DFT results

keatite (silica) (space group P4<sub>3</sub>2<sub>1</sub>2), neutral Si vacancy (site 2 of 2), 36-atom simulation cell | TASK | cell spin magnetic moment: 4 Bohr magnetons | largest local magnetic moment (spin contribution): 0.790 Bohr magnetons
ZnN2O6 (space group Pa-3), Ge substituting for N, 1 in 8 | r2SCAN | cell spin magnetic moment: 1 Bohr magnetons | largest local magnetic moment (spin contribution): 0.120 Bohr magnetons
Cs<sub>2</sub>LiAlCl<sub>6</sub> (space group Fm-3m), substitutional Cd on the Al site, 1 of 4 replaced | mBEEF (remark: doubtful) | cell spin magnetic moment: 0.981 Bohr magnetons
Cs<sub>2</sub>PdSeTe (space group Cm), substitutional As on the Te site, 1 of 7 replaced | PBEsol | cell spin magnetic moment: 1 Bohr magnetons | largest local magnetic moment (spin contribution): 0.272 Bohr magnetons
LiSr<sub>4</sub>B<sub>3</sub>N<sub>6</sub> (space group Im-3m), neutral B vacancy, 28-atom simulation cell | r2SCAN | cell spin magnetic moment: 1 Bohr magnetons | largest local magnetic moment (spin contribution): 0.236 Bohr magnetons
YInSnBr<sub>6</sub> (space group P312), neutral Br vacancy, 27-atom simulation cell | r2SCAN | cell spin magnetic moment: 1 Bohr magnetons | largest local magnetic moment (spin contribution): 0.309 Bohr magnetons
Cs<sub>2</sub>TeI<sub>4</sub> (space group I4/mmm), substitutional Sb on the Te site, 1 of 4 replaced | optB88-vdW | cell spin magnetic moment: 1 Bohr magnetons | largest local magnetic moment (spin contribution): 0.789 Bohr magnetons
Ga<sub>5</sub>As<sub>4</sub>Sb (space group I-4), neutral Ga antisite on the Sb site, 40-atom simulation cell | r2SCAN (remark: doubtful) | cell spin magnetic moment: 0.249 Bohr magnetons | largest local magnetic moment (spin contribution): 0.037 Bohr magnetons